Computed values

- Ta3Bi7O18 [P1, no. 1], Se(i): r2SCAN, against HSE06's band edges defect donor level below the conduction band edge 1.98 eV, acceptor ionization energy ΔEA from the valence band edge 1.90 eV, energy separation between the deepest defect level and the nearest band edge 1.76 eV
- Zr2H3 [P42/mcm, no. 132]: r2SCAN compression modulus 133 GPa
- Zr4BeN2 [Cmcm], (130) surface: RPBE energy of hydrogen adsorption with the revised Perdew–Burke–Ernzerhof (RPBE) functional -1.241 eV
- GaNb3C2 (10-10) [P63/mmc, no. 194]: RPBE energy of hydrogen adsorption with the revised Perdew–Burke–Ernzerhof (RPBE) functional -0.26 eV, DFT-RPBE CO adsorption energy -1.16 eV, RPBE-calculated ΔE_ads(H) − ΔE_ads(CO) 0.90 eV
- InNbHf2 (2 2 1) [Cmcm, no. 63]: r2SCAN+rVV10 work function 4.4 eV
- BeRh8Y2Ge12 [P-42m, no. 111], without spin polarization: r2SCAN calculated band gap 0.0 eV
- NiTbGe2 [Cmcm, no. 63]: PBEsol (remark: 4f moments left out) net magnetic moment μ 0.0 μ_B/atom
- In2Au2TeSe3 [C2, no. 5]: r2SCAN+rVV10 crystallographic density Dx 7.40 g/cm^3, decomposition energy (negative if stable) 104 meV atom⁻¹, cohesion energy 3.25 eV/atom
- SnAg3Li3 (41-50) [P63/m, no. 176]: r2SCAN+rVV10 γ_surf 0.9 J/m²
- Mn7As10O18Cl8 [P-1, no. 2]: r2SCAN+U+rVV10, for its lowest face specific surface energy 0.13 J/m², ionisation energy (IE) for this crystal face 5.97 eV
- InBiSeS2 [P21/m, no. 11]: r2SCAN crystallographic density Dx 5.75 g/cm^3, decomposition energy (negative if stable) 42 meV atom⁻¹, cohesion energy 3.18 eV/atom
- Ga2SrAs2 [P2/m, no. 10], V(Ga)^0: r2SCAN+rVV10 net magnetic moment of the vacancy supercell relative to the pristine supercell 0.00 μ_B